First-principles data

perovskite-type BaTiO₃ in which zirconium replaces 4 of the titanium atoms in 8 formula units, one SQS supercell, lattice and ions fully relaxed by DFT-LDA (remark: not checked against measurements) => energy measured from the phase-separated perovskites 0.5 BaTiO₃ + 0.5 BaZrO₃ 51.1 meV per formula unit